Simulation summary

Crystal  Space group  System  Theory  Result  experimental value
In₂W₂O₅  No. 14  -  r2SCAN  D_calc 8.45 g cm⁻³; E_compound − E_competing phases 28 meV per atom; cohesion energy 5.60 eV per atom; Fermi-level density of states 0.20 per eV per atom  -
HoNiPb  No. 216  -  r2SCAN  D_calc 10.76 g cm⁻³; Fermi-level density of states 1.25 per eV per atom  -
ZnAl₂SnAs₄  No. 121  -  r2SCAN  D_calc 4.65 g cm⁻³; E_compound − E_competing phases 6 meV per atom; cohesion energy 3.36 eV per atom  -
B₁₃As₃  No. 1  -  r2SCAN+rVV10  D_calc 3.85 g cm⁻³; E_compound − E_competing phases 93 meV per atom; cohesion energy 5.80 eV per atom  -
Sr₃La₂As₄  No. 11  -  r2SCAN  D_calc 4.98 g cm⁻³; E_compound − E_competing phases 44 meV per atom; cohesion energy 4.28 eV per atom  -
Se  No. 14  treated as non-magnetic  r2SCAN+rVV10  D_calc 4.41 g cm⁻³; cohesion energy 2.68 eV per atom  Se (P3121): cohesive energy = 227.1 kJ/mol (enthalpy of atomisation); Se (β, P21/c): density = 4.8 g/cm³
Cs₂NaLuAl₂V₈Si₁₄O₄₆  No. 1  -  r2SCAN+U+rVV10  D_calc 3.31 g cm⁻³; E_compound − E_competing phases 54 meV per atom  -
Mg₂Fe₂Se₅  No. 57  -  r2SCAN+rVV10  D_calc 4.60 g cm⁻³; E_compound − E_competing phases 64 meV per atom; cohesion energy 3.80 eV per atom; Fermi-level density of states 0.16 per eV per atom  -
Ti₃Cu₂Al  No. 227  -  r2SCAN  D_calc 5.49 g cm⁻³; cohesion energy 4.47 eV per atom; Fermi-level density of states 0.853 per eV per atom  -
WNi₃Cu₂  No. 11  -  r2SCAN  D_calc 11.69 g cm⁻³; E_compound − E_competing phases 19 meV per atom; cohesion energy 4.98 eV per atom; Fermi-level density of states 0.57 per eV per atom  -
Cu₂MoO₅  No. 15  -  r2SCAN  D_calc 5.12 g cm⁻³; E_compound − E_competing phases 105 meV per atom; cohesion energy 4.78 eV per atom  -
Cr₂Nb₃WO₁₂  No. 109  -  r2SCAN+U  D_calc 6.27 g cm⁻³; E_compound − E_competing phases 28 meV per atom  -
Ca₃NbO₅  No. 14  -  r2SCAN  D_calc 4.12 g cm⁻³; E_compound − E_competing phases 64 meV per atom  -
Li2TaMoCo4  P4/mmm  -  PBEsol  D_calc 9.36 g cm⁻³; E_compound − E_competing phases 202 meV per atom; Fermi-level density of states 0.68 per eV per atom  -
Bi₂O₂Se  No. 139  -  r2SCAN  D_calc 9.43 g cm⁻³; E_compound − E_competing phases -49 meV per atom; cohesion energy 3.60 eV per atom  -
La₂V₅Sb₃  No. 38  -  r2SCAN+rVV10  D_calc 6.50 g cm⁻³; E_compound − E_competing phases 133 meV per atom; cohesion energy 4.75 eV per atom; Fermi-level density of states 0.51 per eV per atom  -
CaV₅O₇  No. 4  -  r2SCAN+U  D_calc 5.00 g cm⁻³; E_compound − E_competing phases 17 meV per atom  -
TiGa₃Si₂  No. 51  -  r2SCAN  D_calc 5.08 g cm⁻³; E_compound − E_competing phases 44 meV per atom; cohesion energy 3.99 eV per atom; Fermi-level density of states 0.26 per eV per atom  -
zinc-blende CoC  -  -  r2SCAN+rVV10  D_calc 6.25 g cm⁻³; E_compound − E_competing phases 637 meV per atom; cohesion energy 5.71 eV per atom; Fermi-level density of states 0.34 per eV per atom  -
AlPO₄  No. 217  -  r2SCAN  D_calc 1.61 g cm⁻³; E_compound − E_competing phases 27 meV per atom; cohesion energy 5.89 eV per atom  AlPO4 (phase not stated): density = 2.56 g/cm³ (specific gravity)
Ag₂Pb₂O₃  No. 139  -  r2SCAN+rVV10  D_calc 8.35 g cm⁻³; cohesion energy 3.69 eV per atom  -
SrMoSiO6  C2/m  -  r2SCAN  D_calc 4.13 g cm⁻³; E_compound − E_competing phases 159 meV per atom; cohesion energy 5.93 eV per atom  -
Tc₇SiO₂₄  No. 148  -  r2SCAN  D_calc 4.81 g cm⁻³; E_compound − E_competing phases 114 meV per atom; cohesion energy 5.10 eV per atom; Fermi-level density of states 0.24 per eV per atom  -
SrMo₂O₇  No. 14  -  r2SCAN  D_calc 4.10 g cm⁻³; E_compound − E_competing phases 27 meV per atom; cohesion energy 5.76 eV per atom  -
SrZnTe₂  No. 31  -  r2SCAN  D_calc 5.09 g cm⁻³; E_compound − E_competing phases 37 meV per atom; cohesion energy 3.22 eV per atom  -
Na₂PdTe₂  No. 36  -  r2SCAN+rVV10  D_calc 5.04 g cm⁻³; cohesion energy 3.13 eV per atom  -
YCo₄Si  No. 187  -  r2SCAN  D_calc 7.09 g cm⁻³; cohesion energy 4.88 eV per atom; Fermi-level density of states 0.577 per eV per atom  -
MnZr₃N₅  No. 11  -  r2SCAN  D_calc 5.49 g cm⁻³; E_compound − E_competing phases 63 meV per atom; cohesion energy 6.39 eV per atom  -
CuNbO₃  No. 161  -  r2SCAN+U  D_calc 6.08 g cm⁻³; E_compound − E_competing phases 53 meV per atom  -
RuV₂O₅  No. 9  -  r2SCAN+U  D_calc 5.77 g cm⁻³; E_compound − E_competing phases 60 meV per atom  -
BaZrNbSe₅  No. 2  -  r2SCAN  D_calc 5.11 g cm⁻³; E_compound − E_competing phases 29 meV per atom; cohesion energy 4.92 eV per atom; Fermi-level density of states 0.07 per eV per atom  -
YFe  No. 62  -  PBEsol  D_calc 6.07 g cm⁻³; E_compound − E_competing phases 36 meV per atom; Fermi-level density of states 0.89 per eV per atom  -